First-principles data

crystal  symmetry  functional  result
Ba5PbS6  C2/m, #12  r2SCAN+rVV10  mean energy of the filled sulfur 3p states measured from the valence band edge -0.96 eV
Ag2Al2TeS3  C2, #5  r²SCAN  mean energy of the filled tellurium 5p states measured from the valence band edge -1.96 eV; electron occupation of the 3p subshell per sulfur atom 4.8; mean energy of the filled sulfur 3p states measured from the valence band edge -3.17 eV
K2Sr2USe6  C2/m, #12  r2SCAN+rVV10  mean energy of the filled selenium 4p states measured from the valence band edge -1.31 eV
Na2SrUTe4  I-4m2  r2SCAN+rVV10  mean energy of the filled tellurium 5p states measured from the valence band edge -1.64 eV
CuGaTeSe  I212121, #24  r2SCAN+rVV10  mean energy of the filled tellurium 5s states measured from the valence band edge -11.80 eV; electron occupation of the 5p subshell per tellurium atom 4.4; mean energy of the filled tellurium 5p states measured from the valence band edge -3.35 eV; electron occupation of the 4p subshell per selenium atom 4.6; mean energy of the filled selenium 4p states measured from the valence band edge -3.95 eV
Ag2Al2SeS3  C2  r²SCAN  mean energy of the filled sulfur 3p states measured from the valence band edge -3.04 eV
KBiGeS4  P21/c, #14  r2SCAN+rVV10  mean energy of the filled germanium 4s states measured from the valence band edge -9.79 eV; electron occupation of the 4p subshell per germanium atom 2.2; electron occupation of the 3p subshell per sulfur atom 4.7; mean energy of the filled sulfur 3p states measured from the valence band edge -1.85 eV
NiGeSe3  C2/m, #12  r2SCAN+rVV10  mean energy of the filled selenium 4p states measured from the valence band edge -3.25 eV
K3Sr2UTe6  C2/m, #12  r2SCAN+rVV10  mean energy of the filled tellurium 5s states measured from the valence band edge -9.47 eV; electron occupation of the 5p subshell per tellurium atom 4.9; mean energy of the filled tellurium 5p states measured from the valence band edge -1.02 eV
KLiThTe3  P21/m  r2SCAN+rVV10  mean energy of the filled tellurium 5s states measured from the valence band edge -9.74 eV; electron occupation of the 5p subshell per tellurium atom 4.7; mean energy of the filled tellurium 5p states measured from the valence band edge -1.32 eV
Ba2InTiTe5  Cmc21, #36  r2SCAN+rVV10  mean energy of the filled titanium 3d states measured from the valence band edge -1.48 eV; electron occupation of the 5s subshell per tellurium atom 1.8; mean energy of the filled tellurium 5s states measured from the valence band edge -10.74 eV; electron occupation of the 5p subshell per tellurium atom 4.9; mean energy of the filled tellurium 5p states measured from the valence band edge -2.28 eV
CsBiSnBr6  P312, #149  r2SCAN+rVV10  mean energy of the filled tin 5s states measured from the valence band edge -4.68 eV; electron occupation of the 5p subshell per tin atom 1.4; electron occupation of the 4p subshell per bromine atom 5.4; mean energy of the filled bromine 4p states measured from the valence band edge -2.06 eV
KCuZrTeSe2  Cmcm, #63  r2SCAN+rVV10  mean energy of the filled tellurium 5s states measured from the valence band edge -11.85 eV; electron occupation of the 5p subshell per tellurium atom 4.7; mean energy of the filled tellurium 5p states measured from the valence band edge -3.34 eV; electron occupation of the 4p subshell per selenium atom 4.8; mean energy of the filled selenium 4p states measured from the valence band edge -3.61 eV
Nd2GeCl2  P-3m1  r2SCAN+rVV10  mean energy of the filled chlorine 3p states measured from the valence band edge -4.87 eV
Cs2SnAsH  P21/m, #11  r2SCAN+rVV10  mean energy of the filled arsenic 4s states measured from the valence band edge -9.90 eV; electron occupation of the 4p subshell per arsenic atom 4.1; mean energy of the filled arsenic 4p states measured from the valence band edge -1.62 eV; electron occupation of the 1s subshell per hydrogen atom 1.3; mean energy of the filled hydrogen 1s states measured from the valence band edge -4.63 eV
La6MnGe2S14  P3, #143  r²SCAN  mean energy of the filled germanium 4s states measured from the valence band edge -10.49 eV; electron occupation of the 4p subshell per germanium atom 2.2; electron occupation of the 3p subshell per sulfur atom 4.7; mean energy of the filled sulfur 3p states measured from the valence band edge -2.54 eV